Simulation summary

[r²SCAN+rVV10] HBr on bare, buckled-dimer Si₀.₅Ge₀.₅(100) with p(2×2) periodicity, coverage 0.82 per nm², reacted: split into Br (on Si) and H (on Ge), 1 Br-H bond opened (remark: this method missed its lab check; one random arrangement of the alloy; other products may be lower): reactive adsorption energy relative to the gas-phase molecule (negative = exothermic) = -2.52 eV
[r²SCAN+rVV10] AlMe3 adsorbed on GaN(0001), with three Cl for every four top Ga atoms, coverage 0.95 per nm², reacted: split into AlC2H6Cl (with Cl from the surface, unbound) and CH3 (on Ga), 1 Al-C bond opened (remark: not checked against measurements; the slab has an unscreened polarization field; counts from the monomer, though the vapour can be largely dimers; other products may be lower): reactive adsorption energy relative to the gas-phase molecule (negative = exothermic) = -1.12 eV
[ωB97M-V//r²SCAN+rVV10] ZrCp(NMe2)3 adsorbed on dried amorphous SiO2, with strained, exposed Si and 1.4 free OH per nm², coverage 0.69 per nm², reacted: split into ZrC9H17N2 (on O) and C2H6N (on Si), 1 Zr-N bond opened (remark: the same calculation in r2SCAN+rVV10 missed its lab check; one small patch, and a learned potential made the glass; the surface is metastable, as it has a lower form; other products may be lower): reactive adsorption energy relative to the gas-phase molecule (negative = exothermic) = -4.02 eV
[r²SCAN+rVV10] InMe3 adsorbed on bare Cu(100), coverage 0.99 per nm², reacted: split into InCH3 (on Cu) and 2 × CH3 (on Cu), 2 In-C bonds opened (remark: this method missed its lab check): reactive adsorption energy relative to the gas-phase molecule (negative = exothermic) = -1.85 eV
[HSE06-D3//r²SCAN+rVV10] Zr(NMe2)4 adsorbed on Ge(100)-(2×1), with one Cl on each dimer atom, coverage 0.78 per nm², reacted: ZrC8H24N4Cl (with Cl from the surface, on Ge) (remark: not checked against measurements; other products may be lower): reactive adsorption energy relative to the gas-phase molecule (negative = exothermic) = -1.41 eV
[vdW-DF2] hexafluorobutadiene adsorbed on bare TiN(100), coverage 0.86 per nm², reacted: split into C4F5 (on Ti) and F (on Ti), 1 C-F bond opened (remark: the same calculation in r2SCAN+rVV10 missed its lab check; other products may be lower): reactive adsorption energy relative to the gas-phase molecule (negative = exothermic) = -3.94 eV
[rev-vdW-DF2] AlMe3 adsorbed on Pt(111), with a quarter layer of O in fcc hollows (2×2), coverage 0.94 per nm², reacted: split into AlC2H6 (on O and Pt) and CH3 (on O), 1 Al-C bond opened (remark: not checked against measurements; counts from the monomer, though the vapour can be largely dimers; other products may be lower): reactive adsorption energy relative to the gas-phase molecule (negative = exothermic) = -3.67 eV
[HSE06-D3//r²SCAN+rVV10] hexafluorobutadiene adsorbed on bare β-Ga2O3(010), coverage 0.73 per nm², reacted: split into F (on Ga) and C4F5 (on Ga and O), 1 C-F bond opened (remark: not checked against measurements; the surface is metastable, as it has a lower form; other products may be lower): reactive adsorption energy relative to the gas-phase molecule (negative = exothermic) = -3.59 eV
[optB88-vdW] SiH₃Cl on clean C54-TiSi₂(001), coverage 0.64 per nm², reacted: split into SiH3 (on Si and Ti) and Cl (on Ti), 1 Si-Cl bond opened (remark: not checked against measurements; the thin slab distorts; the surface is metastable, as it has a lower form; other products may be lower): reactive adsorption energy relative to the gas-phase molecule (negative = exothermic) = -2.31 eV
[HSE06-D3//r²SCAN+rVV10] AlMe2(OiPr) adsorbed on Si(100)-(2×1), with one H on each dimer atom, coverage 0.85 per nm², reacted: its O on 1 Si, its Al on 1 Si, inserted into a surface bond, and in the surface 1 Si-Si bond opened (remark: not checked against measurements; counts from the monomer, though the vapour can be largely dimers; other products may be lower): reactive adsorption energy relative to the gas-phase molecule (negative = exothermic) = -1.14 eV
[ωB97M-V//r²SCAN+rVV10] SiMe3Cl adsorbed on fluorinated monoclinic HfO2(001), with 7.6 bridging F per nm², coverage 0.95 per nm², reacted: split into SiC3H9 (on O) and Cl (on Hf), 1 Si-Cl bond opened (remark: not checked against measurements; one of several forms of this termination; the surface is metastable, as it has a lower form; other products may be lower): reactive adsorption energy relative to the gas-phase molecule (negative = exothermic) = -1.61 eV
[r²SCAN+rVV10] hexafluoroacetylacetone (enol) adsorbed on amorphous Si3N4 with 4.3 NH2 and 4.3 NH per nm², coverage 0.86 per nm², reacted: split into C5HO2F6 (unbound) and H (on N), 1 O-H bond opened (remark: not checked against measurements; one small patch, and a learned potential made the glass; the surface is metastable, as it has a lower form; other products may be lower): reactive adsorption energy relative to the gas-phase molecule (negative = exothermic) = -1.47 eV
[r²SCAN+rVV10] SiMeCl3 adsorbed on bare α-Al2O3(0001), coverage 0.73 per nm², reacted: split into SiCH3Cl2 (on Al and O) and Cl (on Al), 1 Si-Cl bond opened (remark: not checked against measurements; other products may be lower): reactive adsorption energy relative to the gas-phase molecule (negative = exothermic) = -2.46 eV
[RPBE-D3//r²SCAN+rVV10] MeSO3H adsorbed on amorphous Si2N2O with 1.7 NH2, 3.4 OH and 3.4 NH per nm², coverage 0.85 per nm², reacted: split into CH3SO3 (unbound) and H (on N), 1 O-H bond opened (remark: not checked against measurements; one small patch, and a learned potential made the glass; the surface is metastable, as it has a lower form; other products may be lower): reactive adsorption energy relative to the gas-phase molecule (negative = exothermic) = -1.39 eV
[vdW-DF2] GeH₄ on clean CoSi₂(111) with a Si-Co-Si trilayer termination, coverage 0.91 per nm², reacted: split into GeH2 (on Co and Si) and 2 × H (on Si), 2 Ge-H bonds opened (remark: not checked against measurements; other products may be lower): reactive adsorption energy relative to the gas-phase molecule (negative = exothermic) = -0.60 eV
[rev-vdW-DF2] MeSO3H adsorbed on Ru(0001), with a quarter layer of O in hcp hollows (2×2), coverage 0.99 per nm², reacted: split into CH3SO3 (on Ru) and H (on O), 1 O-H bond opened (remark: not checked against measurements; other products may be lower): reactive adsorption energy relative to the gas-phase molecule (negative = exothermic) = -1.79 eV